{"formula": "Ga-substituted 3C-SiC (F-43m) at a doping level of 1.8×10²¹ atoms/cm³ (3.7% of Si lattice positions)", "case": "periodic neutral impurities, r2SCAN lattice of the undoped host, spin-orbit coupling neglected", "xc": "HSE06 on r2SCAN geometries", "remark": "not checked against measurements", "Ga-projected weight of the conduction-band edge [%]": 2.4, "minority-spin CBM minus majority-spin CBM [eV]": 0.001}